crystal, symmetry, method, remark, ΔE_f [eV per atom]
PdCaGe, P2₁/c, MS0, doubtful: it includes the strain energy of another functional's geometry, -0.82